First-principles data

Compound, Case, Functional, Remark, Co-adsorption energy of both molecules before reaction (negative if bound) [eV]
"Si(100)-(2×1), with one H on each dimer atom", "etch step (*Si)2(*SiH)SiF + HF(g) + H2O(g) → (*Si)2SiF2 + *SiH2 + H2O(g) (HF breaking the Si-Si dimer bond, with H2O as the proton's relay; doped with As; As in place of a subsurface Si, two bonds from the site), 1.18 nm² cell", rev-vdW-DF2//r2SCAN+rVV10, "not checked against measurements; a state is metallic, and so sensitive to the k-mesh", -0.77